Simulation summary

With CCSD(T)//ωB97X-D3(BJ), we obtain for the gas-phase dissociative electron attachment e⁻ + IrCp(N2) → Ir(N2)⁻ + Cp (remark: not checked against measurements; a ground state's spin is unsure) a thermodynamic threshold energy at 0 K of 2.19 eV.